ordered CuIn₀.₅Al₀.₅SeS in C2
functional: the study of doping limits (r2SCAN, against HSE06's band edges)
p-type doping limit above the valence-band top: -0.14 eV
n-type doping limit below the conduction-band bottom: 0.44 eV